Crystal  Symmetry  System  Method  Result
NaLiSe  F4̄3m, no. 216  under biaxial strain of -1.5% in the (001) plane  PBE0@PBE  calculated smallest direct gap 4.098 eV
MgCd₂ZnTe₄  Cm, no. 8  under biaxial strain of -2% in the (001) plane  PET-OMAD-S (machine-learned potential)  energy relative to the unstrained cell 4.318 meV/atom; mean in-plane stress, positive in tension -1.070 GPa